GGA-PBEsol gives NbWAl2N4 [P3m1] a density of states within about 0.4 eV of the Fermi level of 0.548 states/eV per atom.
LDA gives MoReSn2S8 [P3m1] a density of states within about 0.4 eV of the Fermi level of 0.255 states/eV per atom.
AM05 gives cubic CuRh2O4 (ε_[110] = -1.5%, uniaxial) (remark: doubtful) a density of states within about 0.4 eV of the Fermi level of 0.653 states/eV per atom and a spin polarisation near the Fermi level of -16.59 %.
LDA gives MnPBr [Pca2_1] (AFM stacking of FM (001) layers) a density of states within about 0.4 eV of the Fermi level of 0.576 states/eV per atom, a largest spin moment on one atom of 2.266 μB and an energy relative to the ferromagnetic start of -146.1 meV per Mn atom.
LDA predicts that cubic palladium disulfide has a density of states within about 0.4 eV of the Fermi level of 0.549 states/eV per atom and an energy relative to the Pbca structure of 15.07 meV/atom.
rev-vdW-DF2 gives As4SeO [Pc] (P = 1 GPa) a density of states within about 0.4 eV of the Fermi level of 0.332 states/eV per atom.
GGA-PBE predicts that FeNiO2 [Fd-3m] (remark: not the ground state) has a density of states within about 0.4 eV of the Fermi level of 1.433 states/eV per atom, a spin polarisation near the Fermi level of -35.47 % and a largest spin moment on one atom of 3.293 μB.
GGA-PBE gives WTi3Se2Te6 [P3m1] a density of states within about 0.4 eV of the Fermi level of 0.577 states/eV per atom.
GGA-PBEsol predicts that PdAu6Cu2Sn3 [P-3m1] (at 6 GPa) has a density of states within about 0.4 eV of the Fermi level of 0.276 states/eV per atom.
PBEsol+D3(BJ) gives CsTe2O6 [Fd-3m] a density of states within about 0.4 eV of the Fermi level of 0.072 states/eV per atom.
GGA-PBE predicts that CaMnN2 [P6_3/mmc] (FM state) has a density of states within about 0.4 eV of the Fermi level of 0.156 states/eV per atom, a spin polarisation near the Fermi level of 6.90 % and a largest spin moment on one atom of 2.840 μB.
r²SCAN gives CuMnSb [I-4m2] (remark: doubtful: the average over energy may be far from the value at the Fermi level itself, and can even change the other way) a density of states within about 0.4 eV of the Fermi level of 0.177 states/eV per atom.